crystal, method, remark, result
"junction between AlGaN (Al fraction 0.25) and In0.25Al0.3125Ga0.4375N, strained to GaN (0001)", HSE06 with spin–orbit coupling, this method failed a lab check: barrier for holes, valence band offset (Al0.25Ga0.75N relative to In0.25Al0.3125Ga0.4375N) -0.171 eV
Ge/In0.625Al0.375P on GaAs(110), HSE06 with spin–orbit coupling, -, valence band offset (Ge relative to In0.625Al0.375P) 1.161 eV; computed band gap Eg of Ge 0.711 eV; computed band gap Eg of In0.625Al0.375P 2.078 eV